{"compound": "surface reaction CH3NC(CH3)NCHO(ads) + O(ads) → CH3NC(CH3)NCO(ads) + OH(ads) on Cu(111)", "method": "harmonic transition-state theory on optB88-vdW//rev-vdW-DF2", "remark": "the same calculation in rev-vdW-DF2 missed its lab check on barriers", "log₁₀(k_1/s⁻¹), forward step, per site with θ = 1 for each adsorbed reactant, T = 200 °C": 0.0, "log₁₀(k_1/s⁻¹), forward step, per site with θ = 1 for each adsorbed reactant, T = 300 °C": 2.3, "log₁₀(k_1/s⁻¹), forward step, per site with θ = 1 for each adsorbed reactant, T = 400 °C": 3.9, "log10 of the reverse rate constant in s⁻¹ at 300 °C, per site at unit coverages": 2.9}